DFT results

r2SCAN meta-GGA predicts that tetragonal Al3CuLa4 in P4/mmm, #123 has a net magnetic moment μ of 0.0 μ_B/atom.

r2SCAN shifted to the HSE06 gap predicts that orthorhombic ScMnRbS3 in Cmcm, #63 has a refractive index along the a axis at 589 nm of 2.50, a refractive index nb at 589 nm of 2.19 and a nc(589 nm) of 2.55.

r2SCAN meta-GGA predicts that Chevrel-phase Mo3S4 has a Mo 4d electron count per atom (filled states) of 5.1, a molybdenum 4d band centre (filled states only, Fermi level at zero) of -2.99 eV, a S 3p electron count per atom (filled states) of 4.4 and a sulfur 3p band centre (filled states only, Fermi level at zero) of -3.94 eV.

r2SCAN+U gives Cu2FeO5B ludwigite a nearest-neighbour B–O distance of 1.37 angstrom, a nearest-neighbour Cu–O distance of 1.92 angstrom and a nearest-neighbour Fe–O distance of 2.01 angstrom.

r2SCAN+rVV10 predicts that trigonal tellurium has a G of 15.8 GPa, a Young's modulus E of 39.1 GPa, a Poisson's ratio of 0.24, a density of 6.19 g cm⁻³, a bulk modulus of 21.3 GPa and a universal anisotropy of 5.1. As measured, Te (P3121) has a shear modulus of 16 GPa (trigonal), a Young's modulus of 41.3 GPa (298 K, crystallographic direction not reported), a Poisson's ratio of 0.33 (hexagonal), a density of 6.25 g/cm³ (metallic, 293 K) and a bulk modulus of 23 GPa (298 K).

r2SCAN meta-GGA predicts that tetragonal ordered LiMg0.5Hg1.5 in P4/mmm, #123 has a Hg 5d electron count per atom (filled states) of 10 and a mercury 5d band centre (filled states only, Fermi level at zero) of -7.78 eV.

r2SCAN+rVV10 predicts that triclinic C6H10CuLi2O11 in P-1, #2 has an atomic volume of 9 Å^3/atom.

r2SCAN+U predicts that monoclinic Mn4LaSr3O10 in Pm, #6 has an O 2p electron count per atom (filled states) of 5.1 and an oxygen 2p band centre (filled states only, Fermi level at zero) of -4.12 eV.